First-principles data

Compound  Symmetry  Functional  Remark  ΔE_mix vs. Fddd CrSi2 and Fddd WSi2 [meV/atom]
orthorhombic chromium tungsten silicide CrWSi4  F222, no. 22  LAK  doubtful: it includes the strain energy of another functional's geometry  25.09